Computed values

r²SCAN run on Nb6Mo3Fe (P21/m) finished: magnetic moment per atom = 0.00 Bohr magnetons per atom
r²SCAN+rVV10 run on Mn2PtS6 (C2/m) finished: magnetic moment per atom = 0.00 Bohr magnetons per atom
r²SCAN run on MoCr2Ir5 (Fmm2) finished: magnetic moment per atom = 0.00 Bohr magnetons per atom
r²SCAN+rVV10 run on CaCrC (P4/nmm) finished: magnetic moment per atom = 0.00 Bohr magnetons per atom
r²SCAN+U run on PbUNbO6 (P-31c) finished: magnetic moment per atom = 0.11 Bohr magnetons per atom
r²SCAN run on La5Zn2Sn (I4/mcm) finished: magnetic moment per atom = 0.11 Bohr magnetons per atom
r²SCAN run on Sr2YReO6 (P21/c) finished: magnetic moment per atom = 0.00 Bohr magnetons per atom
r²SCAN+U run on Ra2MnTaO6 (I4/mmm) finished: magnetic moment per atom = 0.00 Bohr magnetons per atom
r²SCAN+U run on Cs2NpCl4F2 (I4/mmm) finished: magnetic moment per atom = 0.33 Bohr magnetons per atom
r²SCAN+U run on LiMn(SO4)(OH) (P21/c) finished: magnetic moment per atom = 0.00 Bohr magnetons per atom
r²SCAN+U run on Cs2RbCu2F7 (I4/mmm) finished: magnetic moment per atom = 0.00 Bohr magnetons per atom
r²SCAN+U+rVV10 run on PbCo2Cl6 (C2/m) finished: magnetic moment per atom = 0.00 Bohr magnetons per atom
r²SCAN run on Y6Mn2Ga (Immm) finished: magnetic moment per atom = 0.00 Bohr magnetons per atom
r²SCAN run on CaPuTiO6 (P-31c) finished: magnetic moment per atom = 0.22 Bohr magnetons per atom
r²SCAN+rVV10 run on Li3Ce3PuSe8 (R-3m) finished: magnetic moment per atom = 0.47 Bohr magnetons per atom
r²SCAN run on Hf2Zr6Co3Au (C222) finished: magnetic moment per atom = 0.00 Bohr magnetons per atom
r²SCAN+U+rVV10 run on V2OF7 (Cm) finished: magnetic moment per atom = 0.10 Bohr magnetons per atom
r²SCAN run on Fe6NiIr (P4/mmm) finished: magnetic moment per atom = 2.34 Bohr magnetons per atom
r²SCAN run on La2MnC4 (Ibam) finished: magnetic moment per atom = 0.00 Bohr magnetons per atom
r²SCAN run on NiPt2Ag (P4/mmm) finished: magnetic moment per atom = 0.41 Bohr magnetons per atom
r²SCAN run on LaCr2C2 (Fddd) finished: magnetic moment per atom = 0.00 Bohr magnetons per atom
r²SCAN run on Nb2Mn4Ga3C3 (C2/c) finished: magnetic moment per atom = 0.91 Bohr magnetons per atom
r²SCAN run on Sr8Mn3N9 (P21/c) finished: magnetic moment per atom = 0.00 Bohr magnetons per atom
r²SCAN+U+rVV10 run on KNpVBr6 (P-31c) finished: magnetic moment per atom = 0.00 Bohr magnetons per atom
r²SCAN run on Zr3MoCo8 (R3m) finished: magnetic moment per atom = 0.96 Bohr magnetons per atom
r²SCAN run on ScMgHfZr3 (P21/m) finished: magnetic moment per atom = 0.00 Bohr magnetons per atom
r²SCAN run on BaPd2F6 (I4/mmm) finished: magnetic moment per atom = 0.00 Bohr magnetons per atom
r²SCAN run on Zr2Ge (Pnma) finished: magnetic moment per atom = 0.23 Bohr magnetons per atom
r²SCAN run on MnRh4Zn3 (Pmmm) finished: magnetic moment per atom = 0.50 Bohr magnetons per atom
r²SCAN run on WNi15Al4 (P4/mmm) finished: magnetic moment per atom = 0.10 Bohr magnetons per atom
r²SCAN run on Cu3ZnF7 (R3m) finished: magnetic moment per atom = 0.18 Bohr magnetons per atom
r²SCAN run on Ca5LaMg4 (P4/mmm) finished: magnetic moment per atom = 0.00 Bohr magnetons per atom